Computed values

r2SCAN-D4/SMD//B3LYP-D4 gives Ge–Si oxidation by HO₂⁻(aq) in SiGe modeled as the GeH₂(SiH₃)-SiH₃ cluster (stepwise oxidative pathway, 1 M etchant, 2 added explicit waters) (remark: this method missed its lab check; ωB97M-V's barriers for Ge and SiGe are far above those from measured etch rates) an activation free energy at 25 °C (largest rise from the reactants or any earlier minimum) of 32.7 kJ mol⁻¹ and a per-bond log10 TST rate (rate in s⁻¹) for 1 M etchant at T = 25 °C of 7.1.
ωB97M-V/SMD//B3LYP-D4 gives the H₃O⁺-promoted hydrolysis of the Si–N bond of the Si3N4 model cluster Si(NH₂)₃-N(SiH₃)₂ in water (explicit solvation by 3 further H2O, 1 mol dm⁻³ etchant, by an associative mechanism) (remark: this method missed its lab check; probably overstates the barrier, as another protonated group would leave first; ωB97M-V's Si-N barriers are far below those from measured etch rates) an activation free energy at 25 °C (largest rise from the reactants or any earlier minimum) of 80.1 kJ mol⁻¹ and a per-bond log10 TST rate (rate in s⁻¹) for 1 M etchant at T = 25 °C of -1.2.
PBE0-D3(BJ)/SMD//B3LYP-D4 predicts that the aqueous cleavage of the Si-N bond of Si(OH)3-N(SiH3)2 (a cluster model of silicon nitride) by HF with acetic acid (3 further explicit waters, etchant at 1 mol/L, its parts already together, associative path) (remark: this method missed its lab check; ωB97M-V's Si-N barriers are far below those from measured etch rates) has an activation free energy at 25 °C (largest rise from the reactants or any earlier minimum) of 64.8 kJ mol⁻¹ and a per-bond log10 TST rate (rate in s⁻¹) for 1 M preassociated etchant at T = 25 °C of 1.4.
PBE0-D3(BJ)/SMD//B3LYP-D4 predicts that the reaction of the OH⁻ anion with GeH(SiH₃)₂–SiH₃ (model compound for SiGe) that cleaves the Ge–Si linkage in water (microsolvated by 3 additional H2O, c(etchant) = 1 mol/L, direct path without an adduct) (remark: this method missed its lab check; ωB97M-V's barriers for Ge and SiGe are far above those from measured etch rates) has an activation free energy at 25 °C (largest rise from the reactants or any earlier minimum) of 132.1 kJ mol⁻¹ and a per-bond log10 TST rate (rate in s⁻¹) for 1 M etchant at T = 25 °C of -10.3.
PBE0-D3(BJ)/SMD//B3LYP-D4 gives the aqueous cleavage of the Si-O bond of Si(CH3)-O at a corner of the cage Si4O6, whose other corners bear H (a cluster model of a low-k organosilicate) by acid hydrolysis with H3O⁺ (3 further explicit waters, etchant at 1 mol/L, direct path with no adduct) (remark: this method missed its lab check; probably too high, as the hydronium must stay beside the bond) an activation free energy at 25 °C (largest rise from the reactants or any earlier minimum) of 77.0 kJ mol⁻¹ and a per-bond log10 TST rate (rate in s⁻¹) for 1 M etchant at T = 25 °C of -0.7.
LC-ωPBE-D3(BJ)/SMD//B3LYP-D4 gives the aqueous cleavage of the Ge-O bond of Ge(GeH3)3-OH (a cluster model of germanium) by H2O2 (keeping its O-O bond) (explicit solvation by 3 further H2O, 1 mol dm⁻³ etchant, by an associative mechanism) (remark: this method missed its lab check) an activation free energy at 25 °C (largest rise from the reactants or any earlier minimum) of 105.9 kJ mol⁻¹ and a per-bond log10 TST rate (rate in s⁻¹) for 1 M etchant at T = 25 °C of -5.8.
ωB97M-V/C-PCM//B3LYP-D4 predicts that aqueous-phase Si-N cleavage by HF + H₃PO₄ in Si(NH₂)₂(OH)-NHSiH₃ (SiN cluster model) (1 M pre-complexed etchant, +3 explicit H2O, associative route) (remark: this method missed its lab check; the vibrations don't confirm a saddle; probably overstates the barrier, as another protonated group would leave first; ωB97M-V's Si-N barriers are far below those from measured etch rates) has a Gibbs free energy of activation ΔG‡ at 25 °C for the greatest climb from the reactants or any previously reached minimum (whether or not on the path) of 81.0 kJ mol⁻¹ and a per-bond log10 TST rate (rate in s⁻¹) for 1 M preassociated etchant at T = 25 °C of -1.4.
LC-ωPBE-D3(BJ)/SMD//B3LYP-D4 predicts that the aqueous cleavage of the Hf-O bond of Hf(OH)3-OTi(OH)3 (a cluster model of doped or mixed HfO2) by H2O2 (keeping its O-O bond) (pathway other than the lowest located, new ligand first coordinates at the metal center, 3 additional waters treated explicitly, 1 molar etchant) (remark: this method missed its lab check; the metal has fewer neighbors than in many solids, so may react far more easily than its film; the metal may hold too few waters; ωB97M-V's barriers on metals are below measured ones; forms with a further bridge, which can be much lower, were left out) has an activation free energy at 25 °C (largest rise from the reactants or any earlier minimum) of 72.1 kJ mol⁻¹.